Simulation summary

[MVS] Ga3AlP4 in P-1, neutral point defect P_i, 32-atom supercell (remark: doubtful: the moment doesn't fit the electron count, so bands are partly filled on this k-mesh): net spin magnetization integrated over the cell = 0.890 μB, maximum spin magnetic moment on a single atom = 0.195 μB
[HSE06 hybrid DFT] AgInGa2 in P4/mmm, neutral Ga-on-Ag antisite, 32-atom cell: DOS near EF (about ±0.4 eV) = 0.319 states/eV per atom
[r2SCAN meta-GGA] CaSn2S4 in Ama2, neutral S vacancy (2-fold site), 28-atom cell, from the pure elements: energy of formation = 0.73 eV
[r2SCAN meta-GGA] Sc6PtSn2 in P31m: unit-cell edge length a = 7.965 Å, c lattice constant = 3.703 Å
[SG4] SrMg2Sn2 in P4/nmm, neutral point defect Sn_Mg (5-fold site), 30-atom supercell: DOS near EF (about ±0.4 eV) = 0.263 states/eV per atom
[SevenNet-0 (machine-learned potential)] B2 YAl: atomic volume = 23.5 A^3/atom
[HSE06 hybrid DFT] Ti2TaNb3 in P-1, (010) slab, 10.7 Å thick film: work function Φ = 3.64 eV
[r2SCAN meta-GGA] Ti5Se4 in I4/m, (110) slab, 13.6 Å thick film: DOS near EF (about ±0.2 eV) = 0.668 states/eV per atom
[DFT-LDA] In2Al2N3Sb in Pm, point defect Si_N (site 3 of 6), substitution level 1/12 (remark: doubtful: it includes the strain energy of another functional's geometry): ΔE_sub = 3.75 eV
[vdW-DF2] YCuZn in P-62m, (10-10) surface, 12.2 Å film: work function Φ = 3.61 eV
[HSE06 hybrid DFT] khatyrkite (Al2Cu), point defect Mn_Cu, 6.25% Mn doping: DOS near EF (about ±0.4 eV) = 0.295 states/eV per atom, spin polarization near the Fermi level = 1.94 %, net spin magnetization integrated over the cell = 3.902 μB, maximum spin magnetic moment on a single atom = 3.703 μB
[DFT-LDA] SrAuP in I-4m2, (100) slab, 8.6 Å thick film: work function Φ = 3.41 eV
[r2SCAN meta-GGA] K5PdO2Br in P4/mmm, neutral point defect Pd_Br, 36-atom supercell, elemental reference states: energy of formation = 4.74 eV
[DFT (PBEsol)] Sc2Rh4Zn2B in I4/mmm: E_f = -0.72 eV atom⁻¹
[WC] La4Pt3Au in Pmm2, neutral point defect Vac_La (next to 2 Au and 5 Pt), 32-atom supercell, elemental reference states (remark: doubtful: it includes the strain energy of another functional's geometry): energy of formation = 3.85 eV
[r2SCAN+D3(BJ)] HfZrNb2S8 in C2/m, point defect P_S (site 1 of 4), substitution level 1/16 (remark: doubtful): ΔE_sub = 1.58 eV
[r2SCAN meta-GGA] Mg2Y3In in P-3m1: calculated bandgap energy = 0.00 eV
[PET-OMAD-S (machine-learned potential)] Zr2C in R-3m: atomic volume = 16.9 A^3/atom
[rMS-RPBEl] ZrHf2Se6 in P-31m: average electron effective mass = 0.47 m_e
[r2SCAN meta-GGA] KLaTi2O6 in Imm2, point defect F_O (site 2 of 3), substitution level 1/24: unit-cell edge length a = 5.519 Å, lattice parameter b = 7.848 Å, c lattice constant = 5.528 Å, mean dopant–neighbour distance over the 2 closest atoms = 2.115 Å, relative change in volume per atom = 0.588 %
[DFT (PBEsol)] MgPtO3 in R3c: atomic volume = 10.5 A^3/atom
[r2SCAN meta-GGA] Ba2LaFe3O9 in P-3m1, neutral Fe vacancy (site 2 of 2), 45-atom cell: DOS near EF (about ±0.4 eV) = 0.106 states/eV per atom, spin polarization near the Fermi level = 36.29 %, net spin magnetization integrated over the cell = 31 μB, maximum spin magnetic moment on a single atom = 3.357 μB
[r2SCAN meta-GGA] Zr6CuBi2 in P31m, As substituting for Bi, 1 in 6: unit-cell edge length a = 7.764 Å, c lattice constant = 3.791 Å, mean dopant–neighbour distance over the 9 closest atoms = 2.937 Å, relative change in volume per atom = -2.004 %
[r2SCAN+D3(BJ)] ZrSn3S6Se2 in P3m1: unit-cell edge length a = 3.698 Å, c lattice constant = 24.11 Å